| Crystal | Symmetry | System | Theory | Remark | Result |
|---|---|---|---|---|---|
| one Na atom on a substrate-free 1H-MoTe2 single layer with an isolated Te vacancy in the upper atomic plane of Te | - | where the adatom comes to rest after approaching the upper face | r2SCAN+rVV10 | this method missed its lab check | height relative to the layer mid-plane (negative below) 2.69 Å |
| amorphous In-Ga-Zn oxide (In:Ga:Zn = 1:1:2) | - | O atom (bonded to 1 In, 1 Ga and 2 Zn at 1.92 to 2.20 Å), defect-free, quenched sample 2 | r2SCAN with semicore states | such values missed their lab check; a learned potential made the glass | ¹⁷O quadrupole coupling C_Q (eQV_zz/h) 2.17 MHz |
| gas-phase dissociative ionization e⁻ + CF3CF=CHF → CF3CFCH⁺ (rearranged) + F + 2 e⁻ | - | parent molecule: (Z)-1,2,3,3,3-pentafluoropropene | PBE0-D3(BJ)//ωB97X-D3(BJ) | - | thermochemical threshold at 0 K 12.85 eV |
| MoCl5 adsorbed on bare monoclinic ZrO2(-111) | - | coverage 0.75 per nm², intact | r2SCAN+rVV10 | at best metastable, as a reacted form is lower in r2SCAN+rVV10 | net QTAIM charge of the adsorbate -0.45 e; ΔE_vac on adsorption 0.82 eV; adsorbate magnetic moment, Hirshfeld spin analysis, magnitude 1.03 μ_B |
| splitting of IrCl3(OH)⁺ in vacuum into neutral IrCl3 and the OH cation | - | - | ωB97M-V//ωB97X-D3(BJ) | not checked against measurements | fragmentation energy at 0 K 5.95 eV |
| amorphous In-Zn oxide (In:Zn = 1:1) | - | In atom (with a share of the trapped electrons; neighbours O at 2.12, 2.15, 2.20 and 2.33 Å; nearest metal In at 2.95 Å; 5.94 Å from the defect) at interstitial H (charge -1; as a hydroxyl; nearest metals Zn at 2.2 Å, Zn at 2.4 Å, In at 2.6 Å, In at 2.6 Å and In at 2.7 Å) | LAK on r2SCAN geometries | such values missed their lab check, which had only other elements; a learned potential made the glass; metals trap two of the electrons, and in HSE06 such forms are almost never as stable as charge +1; includes a lasting rearrangement of the glass | QCC C_Q for In-115 -115 MHz; electric field gradient asymmetry parameter 0.43 |
| Mg substituting for Ni at the Σ3 (112)[1-10] symmetric tilt grain boundary in CsCl-type NiAl | - | 1.24 solute atoms per nm² | r²SCAN | - | nearest-neighbor Mg-Ni distance (shortest) 2.44 Å; nearest-neighbor Mg-Al distance (shortest) 2.58 Å; expansion normal to the boundary relative to the clean boundary 0.05 Å |
| Al-terminated C15 Al2Sc(100) with a flat, clean surface | - | primitive in-plane cell | r²SCAN | - | Δd12/d12 7.2 % |
| hcp-Ru asymmetric 77° (9 -5 -4 -3)/(-3 8 -5 -7) grain boundary with O impurities | - | putative ground state, 8.69 solutes/nm² | r2SCAN + Landauer transport | this method missed its lab check on pure metals' clean boundaries; the solute changed the boundary's structure; a lower structure may exist | RA_doped − RA_clean 0.299 fΩ m²; Sharvin-corrected specific resistance 1.00 fΩ m²; mean electron reflectance with the (9 -5 -4 -3) grain as the incident side 60.0 %; mean electron reflectance with the (-3 8 -5 -7) grain as the incident side 63.0 %; areal Landauer conductance 0.6132 ×10¹⁵ S/m² |
| loss of one F atom from adsorbed Al(C2H5)F2 to the surface, forming Al(C2H5)F* and F*, on Al-terminated RuAl(100) | - | - | rev-vdW-DF2 | this method puts whole depositions too far uphill | reaction energy for separately adsorbed reactants and products 0.82 eV |
| gaseous MoOF⁺ | - | triplet, cation of: fluorooxomolybdenum | ωB97X-D3(BJ) | - | harmonic frequency ω_1 (of 3 modes, lowest first) 193 cm⁻¹; harmonic frequency ω_2 (of 3 modes, lowest first) 741 cm⁻¹; harmonic frequency ω_3 (of 3 modes, lowest first) 1171 cm⁻¹ |
| Mo/N-terminated β-Mo2N(001) with adsorbed HCN | - | - | detailed balance with unit sticking on r2SCAN+rVV10//rev-vdW-DF2 | the same calculation in rev-vdW-DF2 missed its lab check on binding energies | log10 of the thermal desorption rate constant k_des in s⁻¹ at 200 °C -10.2; log10 of the thermal desorption rate constant k_des in s⁻¹ at 300 °C -5.5; log10 of the thermal desorption rate constant k_des in s⁻¹ at 400 °C -2.2 |
| amorphous In-Ga-Zn oxide (In:Ga:Zn = 4:2:3) | - | In atom (bonded to 5 O; 2.50 Å from the defect) at an O vacancy holding two H (charge +2; as one H on metal and a hydroxyl; the missing O was bonded to 2 In and 2 Ga; nearest metals Ga at 1.8 Å, Ga at 2.2 Å, In at 2.4 Å, In at 2.5 Å and Zn at 3.5 Å) | r²SCAN | not checked against measurements; a learned potential made the glass; without the cell's charged background, about 0.2 eV higher per unit of positive charge; with the core hole its sign may differ | initial-state indium 1s core-electron binding energy minus its mean value in the film without defects 0.31 eV; In 1s binding energy shift in the initial-state approximation, relative to the same atom without the defect 0.24 eV |
| an N vacancy with added O near the interface of SiO2 on Si3N4 | - | 1.1 Å into the amorphous SiO2 from interface 1 | TASK | one site in one model; shallow levels aren't counted | thermodynamically stable charge state with EF at the valence band maximum of amorphous Si3N4 1 e; q at EF = E_CBM of amorphous Si3N4 -1 e |
| CdTe | F-43m | in tension along [110], other stresses relaxed | RPBE | - | true stress at 1% tensile strain 0.35 GPa; true stress at 2.5% tensile strain 0.84 GPa; true stress at 5% tensile strain 1.63 GPa; true stress at 7.5% tensile strain 2.30 GPa; true stress at 10% tensile strain 2.89 GPa; true stress at 12.5% tensile strain 3.37 GPa |
| e + SiOBr2 → O + SiBr2+ + 2e (dissociative ionization, gas phase) | - | - | CCSD(T)//ωB97X-D3(BJ) | not checked against measurements | thermochemical threshold at 0 K 14.72 eV |